SrPtAl3 [I4mm] by r2SCAN meta-GGA => ξ_0 (clean limit, r2SCAN) 5990 nm, defect-free London length λ_L with the r2SCAN functional 42 nm, product λ⟨ω²⟩ of EPC constant and mean square phonon frequency 188.8 meV², r2SCAN logarithmically averaged phonon energy ħω_log 16.5 meV
SrPtIn3 [I4mm] by r2SCAN meta-GGA => crystal density 8.10 g cm⁻³, decomposition energy (negative if stable) 33 meV per atom, atomization energy per atom 3.59 eV per atom, DOS at the Fermi level 0.42 per eV per atom
KZnAs [P6_3/mmc] by G0W0 with spin-orbit coupling => theoretical energy band gap 1.39 eV
K2CuTaSe4 [Fddd] by r2SCAN+rVV10 => modulus of elasticity in shear 10 GPa, Young's modulus (Y) 27 GPa
Zn3BeTe4 [P-43m] by r2SCAN+rVV10 => total magnetic moment per atom 0.00 μB/atom
PaAs [Fm-3m] by r2SCAN+rVV10 => crystal density 10.63 g cm⁻³, decomposition energy (negative if stable) -152 meV per atom, atomization energy per atom 6.15 eV per atom, DOS at the Fermi level 0.80 per eV per atom
Tl2CdSnSe4 [I-42m] by r2SCAN, of the electrons alone => birefringence 0.121, refraction index 2.913
CLYC (caesium lithium yttrium chloride) by r2SCAN+rVV10 => total magnetic moment per atom 0.00 μB/atom
RbLaSe2 [R-3m] by r2SCAN+rVV10 => theoretical energy band gap 2.59 eV
Nb4FeSi [P4/mcc] by DFT (PBE) => cell volume per atom 16.2 Å³ per atom
K2TiF6 [P-3m1] by r2SCAN+rVV10 => enthalpy of formation -3.58 eV per atom
Cs2AgYCl6 [Fm-3m] by HSE06 hybrid DFT => theoretical energy band gap 5.42 eV
OsBi2 [Pnnm] by HSE06 hybrid DFT => cell volume per atom 23.7 Å³ per atom
Ca2BiBr [R-3m] by r2SCAN+rVV10 (remark: without LO-TO splitting) => top zone-centre optical mode 203 cm-1
B1 thorium monoantimonide by r2SCAN+rVV10 => enthalpy of formation -1.08 eV per atom
half-Heusler lithium zinc antimonide by r2SCAN+rVV10 => total magnetic moment per atom 0.00 μB/atom
tetragonal barium molybdate(VI) by r2SCAN meta-GGA => highest hole effective mass in any crystal direction 9.50 mₑ, splitting between the top two valence bands at the VBM 0.00 eV, minimum energy separation to the next conduction band for states near the CBM 0.00 eV, closest approach in energy of the top valence band to the next lower band around the VBM 0.00 eV
cesium hexafluorostannate(IV) [P-3m1] by r2SCAN meta-GGA => theoretical energy band gap 6.65 eV
Au2ZrAl [Fm-3m] by r2SCAN meta-GGA => enthalpy of formation -0.58 eV per atom
Sr2BiI [R-3m] by HSE06 hybrid DFT => theoretical min. direct gap 1.58 eV
A15 Mo3Pt by linear response in PBEsol => EPC constant λ 1.02
ZnTe [F-43m] by r2SCAN, of the electrons alone, at long wavelengths => birefringence 0.000, refraction index 2.798; vs experiment: refractive index = 3.1 (300 K, near band gap, long-wavelength side)
Ti3AlN [Pm-3m] by r2SCAN meta-GGA => total magnetic moment per atom 0.00 μB/atom
RbCu2TaTe4 [Ama2] by r2SCAN+rVV10 => total magnetic moment per atom 0.00 μB/atom